First-principles data

- Mo(110)/wz-Al0.67Sc0.33N(0001)/Mo(110) heterostructure under short-circuit conditions, 8 cation planes thick, ordered alloy with zigzag chains of the rarer cation, bcc Mo strained to fit the film, abrupt single-domain model, polarized from bottom to top, with one N moved from the film's outermost layer into the electrode at the top interface, one per 83 Å², neutral cell: LDA on r2SCAN+rVV10 geometries (remark: not checked against measurements) E(N moved into electrode) − E(N on its original site) 1.49 eV